Calculated properties

hexagonal AsRuZr; rSCAN (remark: doubtful: it includes the strain energy of another functional's geometry); formation energy per atom: -0.96 eV/atom
AgCoTi2 (I4/mmm, no. 139); PET-OMat-S (machine-learned potential); formation energy per atom: 0.01 eV/atom
Hg4SeTe5Zn2 (Cm, no. 8); r2SCAN; formation energy per atom: -0.31 eV/atom
Bi2NaO12RbTi4 (Amm2, no. 38); PBEsol; formation energy per atom: -2.51 eV/atom
AuCu2Ag (P4/mmm); PBEsol; formation energy per atom: 0.00 eV/atom
CePtZn2 (Cmcm, no. 63); PBEsol; formation energy per atom: -0.63 eV/atom
SrNiH6 (R-3m); WC; formation energy per atom: -0.32 eV/atom
Ir8MoNiTa2 (P3m1, no. 156); PBEsol; formation energy per atom: -0.08 eV/atom
EuPd (Cmcm, no. 63); r2SCAN (remark: doubtful: it includes the strain energy of another functional's geometry); formation energy per atom: -0.74 eV/atom
CoMoW (P3m1, no. 156); MACE-MPA-0 (machine-learned potential); formation energy per atom: 0.32 eV/atom
CuPdV3 (I4mm, no. 107); SCAN (remark: doubtful: it includes the strain energy of another functional's geometry); formation energy per atom: -0.14 eV/atom
Hg3PbSSe3 (P3m1, no. 156); PET-MAD-S 1.6+D3(BJ) (machine-learned potential); formation energy per atom: -0.28 eV/atom
Si3Y (I4/mmm, no. 139); optB88-vdW (remark: doubtful: it includes the strain energy of another functional's geometry); formation energy per atom: -0.26 eV/atom
BiSe4Ta (C2/m, no. 12); rev-vdW-DF2; formation energy per atom: -0.50 eV/atom
C6Mn2P6Ru (P-31m, no. 162); PBEsol; formation energy per atom: 1.15 eV/atom
AuPd3Ta4 (Pm, no. 6); WC (remark: doubtful: it includes the strain energy of another functional's geometry); formation energy per atom: -0.17 eV/atom
AlMg3Sn4 (Pmmm, no. 47); PBEsol; formation energy per atom: -0.09 eV/atom
Y2OS2 (P21/c); PBEsol; formation energy per atom: -2.74 eV/atom
Na2AgBiS4 (P-42c), P-4 order with 67% unlike pairs; GAM (remark: doubtful: it includes the strain energy of another functional's geometry); formation energy per atom: -0.34 eV/atom
Mn5Co6Cd (Cmmm); SevenNet-l3i5 (machine-learned potential); formation energy per atom: 0.13 eV/atom
PtSeTe (P-3m1, no. 164); r2SCAN (remark: doubtful: it includes the strain energy of another functional's geometry); formation energy per atom: -0.40 eV/atom
Hg2PbTe4Zn (P-4m2, no. 115); HSE06; formation energy per atom: -0.32 eV/atom
Co6GeNi (P-6m2, no. 187); PET-OMat-S (machine-learned potential); formation energy per atom: -0.04 eV/atom
Nb8Rh (I4/mmm); PBEsol; formation energy per atom: -0.15 eV/atom